Formula & Symmetry & Case & Functional & Calculated energy band gap [eV] & experimental value \\
\hline
boron phosphide & P6$_{3}$/mmc & - & GFN1-xTB (tight binding) & 0.2 & BP (adamantine, F-43m): band gap 2.0 eV (300 K) \\
LuYAl2O6 & P4/mmm & - & DFT (PBE) & 3.0 & - \\
CdZnTe2 & R3m & -0.75% biaxial strain in the (0001) plane & HSE06@PBE & 1.7 & - \\
MgScGaO$_{4}$ & R3m & +4.5% [0001] uniaxial strain & GW (G₀W₀@PBE) & 4.6 & - \\
La$_{2}$OSe$_{2}$ & Pnma & - & HSE06 hybrid DFT & 2.5 & - \\
silicon diselenide & P6$_{2}$22 & - & HSE06@PBE & 1.8 & SiSe2 (phase not stated): band gap 2.4 eV \\
Cs$_{2}$LuAgI$_{6}$ & Fm$\bar{3}$m & +2.25% [110]/[001] shear strain & HSE06@PBE & 3.1 & - \\
CuPt-ordered GaSb$_{0.5}$As$_{0.5}$ & R3m & - & r2SCAN+D4+SOC & 0.0 & GaSb0.5As0.5 (alloy, F-43m): band gap 0.81 eV \\
Nb & Im-3m & - & r2SCAN+rVV10 & 0.0 & band gap 0 eV (a metal, no gap) \\
Ti$_{6}$NbN$_{7}$ & R$\bar{3}$m & under 6 GPa pressure & r2SCAN meta-GGA & 0.0 & - \\
alpha-yttrium & - & - & WC & 0.0 & band gap 0 eV (α, a metal, no gap) \\
SrTiO$_{2}$Se & Pmm2 & under 5 GPa pressure & GLLB-SC & 2.3 & - \\